First-principles data

Crystal & Symmetry & Theory & m_e* [m0] \\
\hline
KTlSe2 & I-42d & r2SCAN meta-GGA & 0.35 \\
Ba2TiO3(TeO3) & R3m & r2SCAN meta-GGA & 1.63 \\
CuHgSeI & Pna21 & r²SCAN+rVV10 & 0.23 \\
Ag3PS4 & Pmn2_1 & r2SCAN meta-GGA & 0.25 \\
CrSb2S4I & C2/m & r²SCAN+rVV10 & 1.58 \\
enargite-type Cu3PS4 & - & r²SCAN+rVV10 & 0.85 \\
AgFeSe2 & Pna2_1 & r²SCAN+rVV10 & 4.04 \\
HfZrN2S & P3m1 & r2SCAN meta-GGA & 0.45 \\
K2Al2Sb2O7 & P-3m1 & r2SCAN meta-GGA & 0.73 \\
α-TiNBr & - & r²SCAN+rVV10 & 0.42 \\
MnVTe2 & P-3m1 & r²SCAN+rVV10 & 1.53 \\
ZrSnO4 & Pmn2_1 & r²SCAN+rVV10 & 0.44 \\
Ge2TeI2 & P-3m1 & r²SCAN+rVV10 & 0.74 \\
Li4CuCl5 & I4/mmm & r²SCAN+rVV10 & 0.61 \\
WMoSe4 & P-6m2 & r²SCAN+D4 & 0.85 \\
CsNaCd3O4 & Cm & r2SCAN meta-GGA & 0.27 \\
cubic perovskite PbHfO3 & - & r2SCAN meta-GGA & 0.30 \\
Li6MoN4 & P4_2/nmc & r2SCAN meta-GGA & 2.07 \\
alpha-GeSe & - & r²SCAN+D4 & 0.10 \\
AuTeI & P2_1/c & r²SCAN+rVV10 & 0.53 \\
FeGa2Te4 & I-4 & r²SCAN+rVV10 & 1.40 \\
Li2PbO2 & Fdd2 & r2SCAN meta-GGA & 0.65 \\
KSnSb & P6_3mc & r²SCAN+rVV10 & 0.27 \\
ZrCuSiAs-type LaMnAsO & P4/nmm & r2SCAN meta-GGA & 3.92 \\
Mg2ZnTeO6 & R3 & r2SCAN meta-GGA & 0.39 \\
CuHS & P2_1 & r²SCAN+D4 & 0.46 \\
Tl2CaO2 & R-3m & r2SCAN meta-GGA & 0.68 \\
SrMnZnAs2 & P3m1 & r2SCAN meta-GGA & 0.72 \\
Ga3GeS3 & R-3m & r²SCAN+D4 & 0.30 \\
BeCN2 & Pc & r²SCAN+rVV10 & 0.52 \\
In5Cr3O12 & I213 & r2SCAN meta-GGA & 0.34 \\
Tl2Pb2O3 & I2_13 & r2SCAN meta-GGA & 1.13 \\